Simulation summary

With r2SCAN, we obtain for the (21-31) surface of Sc3AlO6 (R-3) a surface energy per unit area of 1.50 J m-2.
Calculations on the (120) facet of GeI3 (Pnma) with r2SCAN+rVV10 yield a surface energy per unit area of 0.12 J m-2.
With r2SCAN, we obtain for the (100) facet of Co2Cs3F9 (C2/c) a surface energy per unit area of 0.15 J m-2.
With r2SCAN+rVV10, we obtain for the (10-10) surface of NiAs-type TiAs (P63/mmc) a surface energy per unit area of 1.51 J m-2.
Calculations on the (130) surface of HfTi2C (Cmmm) with r2SCAN yield a surface energy per unit area of 2.11 J m-2.
Calculations on the (010) facet of Mo3Ti3B4 (Amm2) with r2SCAN yield a surface energy per unit area of 3.35 J m-2.
Calculations on the (211) facet of SnHgRb2Te4 (I-42m) with r2SCAN yield a surface energy per unit area of 0.24 J m-2.
With r2SCAN+rVV10, we obtain for the (11-1) facet of AgPS3 (C2/m) a surface energy per unit area of 0.30 J m-2.
Calculations on the (100) facet of Si3As4 (P-43m) with r2SCAN yield a surface energy per unit area of 0.64 J m-2.
Calculations on the (201) facet of V3B2 (P4/mbm) with r2SCAN yield a surface energy per unit area of 3.49 J m-2.
Calculations on the (0001) facet of MnAg6F12 (R-3) with r2SCAN yield a surface energy per unit area of 0.23 J m-2.
With r2SCAN, we obtain for the (121) facet of HgAsP (I2_12_12_1) a surface energy per unit area of 0.36 J m-2.